Computed values

- hexagonal GdSH (space group P6_3/mmc): HSE06 volume 15.6 Å^3/atom
- monoclinic Na2PbGeSe4 (space group Cm): PBEsol volume 24.4 Å^3/atom
- Co2PtNiAlSi (space group I212121): PBEsol density 8.915 g/cm3, mean nearest-neighbour distance 2.306 angstrom, unit-cell parameter a 5.385 angstrom, lattice constant b 5.478 angstrom, unit cell dimension c 10.78 angstrom, average distance from Si to its 8 nearest neighbors 2.309 angstrom
- trigonal W2CrSe4Te2 (space group P3m1): LDA (remark: not the ground state; doubtful) mh* (harmonic average over directions) 1.554 m₀